DFT results

1. corundum-type indium oxide (R-3c, rhombohedral): SevenNet-0 (machine-learned potential) formation energy per atom -1.60 eV atom⁻¹; vs expt.: formation enthalpy = -925.92 kJ/mol (α, 298 K)
2. YCeCu2Se4 (C2/m, monoclinic): MACE-MPA-0 (machine-learned potential) formation energy per atom -1.15 eV atom⁻¹
3. AlIn2N2Sb (Imm2, orthorhombic): AM05 formation energy per atom -0.06 eV atom⁻¹
4. NbRuCN (P-6m2, hexagonal): PET-OMAD-S (machine-learned potential) formation energy per atom -0.14 eV atom⁻¹